Computed values

RPBE on rescaled r2SCAN geometries gives bromine trapped by the titanium vacancy in titanium disilicide in #63 (remark: not checked against measurements; the lowest interstitial has a host atom off its site, which may take a high barrier to reach) a log10 of the vacancy-to-host-atom ratio at which half of the bromine is trapped at 100 °C of -40.7, a log10 of the vacancy-to-host-atom ratio at which half of the bromine is trapped at 400 °C of -22.6 and a log10 of the vacancy-to-host-atom ratio at which half of the bromine is trapped at 800 °C of -14.3.